[HSE06 under pressure (with r2SCAN's cells and pressures)] K6CdP2Te in R-3m: least direct HSE06 gap's slope with the logarithm of the volume = -2.76 eV
[HSE06 under pressure (with r2SCAN's cells and pressures)] O4 Si1 Tl4 in I-4: least direct HSE06 gap's slope with the logarithm of the volume = 3.93 eV